DFT results

| formula | symmetry | theory | remark | result |
|---|---|---|---|---|
| Bi2SSe2 | R3m | rev-vdW-DF2 | - | stiffness matrix element C33 38.69 GPa; stiffness matrix element C44 23.39 GPa; ν_VRH 0.244 |
| Al4Ni5Ta | P4/mmm | DFT (PBEsol) | - | formation energy -0.59 eV/atom |
| Zn3PdBa | Pm-3m | LDA+SOC | - | formation energy -0.29 eV/atom |
| CoZrTaSi2 | C2/m | PET-OMat-S (machine-learned potential) | without LO-TO splitting | highest optical phonon frequency at Γ 445 cm^-1 |
| Ga4Pt5Mn | P4/mmm | DFT (PBEsol) | - | formation energy -0.49 eV/atom |
| CuLiRbSe2 | I-4m2 | PBEsol+SOC | - | density of electronic states g(E) within roughly 0.2 eV on either side of the Fermi level 0.616 states/eV per atom |
| Co3IrN | Pm-3m | DFT (PBEsol) | - | mean atomic volume 10.3 Å^3/atom |
| RuNiAl2 | P4/mmm | DFT (r2SCAN) | - | theoretical E_g 0.00 eV |